Simulation summary

## monoclinic Hf4NiGe4(110) surface in C2/m, 6.9 Å slab
DFT-PBEsol results
work function: 4.5 eV

## orthorhombic Cd4HgSSe4 in Imm2
DFT-PBEsol results
remark: doubtful: the gap is so narrow that the bands may be inverted
hole mass (harmonic mean over directions): 0.091 m_e

## rhombohedral Sc2BiS(11-20) surface in R-3m, 3.8 Å slab
HISS results
density of states within about 0.2 eV of the Fermi level: 0.416 states/eV per atom

## cubic ZrRuSb(110) surface in F-43m, 11.1 Å slab
r²SCAN+SOC results
density of states within about 0.2 eV of the Fermi level: 0.888 states/eV per atom

## Sn5Ge2Si5 in P1, Ga substituting for Sn (site 1 of 5), 1 in 10
DFT (r2SCAN) results
lattice constant a: 4.123 Å
lattice constant b: 7.261 Å
lattice constant c: 11.10 Å
mean distance from the doped site to its 4 nearest neighbours: 2.498 Å
change in volume per atom: -2.479 %

## trigonal Hf2CN4(10-11) surface in P-3m1, 14.2 Å slab
DFT (r2SCAN) results
surface energy: 1.0 J/m2

## VRh2Ga in I4/mmm
r²SCAN+D3(BJ)-ATM results
net moment: 0.2 μB/atom

## hexagonal ZnWN2 in P6_3/mmc
hybrid DFT (HSE06) results
mean electron mass: 0.44 m_e

## rhombohedral RhBiS2 in R-3m
DFT (r2SCAN) results
lattice constant a: 3.538 Å
lattice constant c: 24.18 Å

## trigonal HfCo3Al2 in P-3m1, zinc substitutional on cobalt (Zn(Co)) (next to 4 Al and 4 Hf), 1 out of 18
DFT (r2SCAN) results
remark: doubtful
substitution energy: 1.0 eV

## tetragonal Sr2CuCrO3S(100) surface in P4/nmm, 3.9 Å slab
hybrid DFT (HSE06) results
electron affinity: 1.3 eV

## bcc W
DFT (r2SCAN) results
lattice constant a: 3.173 Å
density: 19.11 g/cm³
mean distance to the nearest neighbour: 2.748 Å
mean distance from W to its 8 nearest neighbours: 2.748 Å
experiment: a = 3.158 Å (bcc, 293 K), density 19.4 g/cm³ (wire)